Computed values

Crystal & Symmetry & Case & Method & Result \\
\hline
Mn12Ge5 (110) & I4/m, no. 87 & - & r²SCAN & γ_surf 1.29 J m-2 \\
V5CuO12 & C2, no. 5 & - & r2SCAN+U & E_form -2.21 eV atom⁻¹ \\
Rh3ZrGe2 & P2_1/m, no. 11 & - & r²SCAN & bulk elastic modulus 194 GPa \\
FeGaAl & P4/nmm & double counting: fixed, bands: r2scan, kelvin: 600 & r2SCAN+DMFT at 600 K with a fixed double counting, paramagnetic & band gap of the paramagnetic state from DMFT 0.0 eV; DMFT long-time local moment along one axis in the paramagnetic state, maximum over sites 0.12 μB; maximum DMFT instantaneous local moment √⟨m_z²⟩ 1.65 μB \\
sudburyite (PdSb) & P63/mmc & - & r²SCAN & E_form -0.43 eV atom⁻¹ \\
silver hexafluoroaluminate (Ag3AlF6) & C2/m, no. 12 & - & r2SCAN+rVV10 & total magnetic moment per atom 0.00 μB per atom \\
BaNaBO3 & C2/m, no. 12 & - & r²SCAN & D_calc 4.50 g/cm³; formation energy with respect to competing phases -36 meV atom⁻¹; cohesive energy (E_coh) 5.71 eV atom⁻¹ \\
potassium tetraselenotungstate (K2WSe4) & Pnma, no. 62 & (010) slab & r2SCAN+rVV10 & γ_surf 0.23 J m-2 \\
Ni2MgO3 & I4/mmm, no. 139 & - & r²SCAN & D_calc 5.78 g/cm³; formation energy with respect to competing phases 7 meV atom⁻¹; cohesive energy (E_coh) 5.04 eV atom⁻¹ \\
AlCd2Ca & Cmcm, no. 63 & - & the RPA on the bulk modulus (on r2SCAN's orbitals) & RPA bulk modulus 52.6 GPa \\
CrV3O6 & P1 & - & r2SCAN+U & D_calc 4.98 g/cm³; formation energy with respect to competing phases 6 meV atom⁻¹ \\
MgHgGe2As4 & I-4 & - & r2SCAN+rVV10 & atomic volume 24.7 Å³/atom \\